| Crystal | Symmetry | Theory | Electron-phonon coupling λ in r2SCAN |
|---|---|---|---|
| molybdenum dihydride (MoH2) | Fm-3m, No. 225 | linear response in r2SCAN | 0.98 |
| Zr3NiIr2Bi3 | Imm2 | linear response in r2SCAN | 0.39 |